Q: What does r2SCAN+rVV10 give for a surface Cu atom (bonded to 9 Cu, and to I of the adsorbate; level with the adsorbate-free surface's top heavy atom; one of 3 alike) beside adsorbed atomic I on adsorbate-free Cu (111) facet (θ = 1.14 nm⁻²)?
A: The min. Cu-Cu bond distance is 2.49 Å, the longest Cu–Cu bond length is 2.59 Å and the bond length between surface Cu and adsorbate I is 2.65 Å.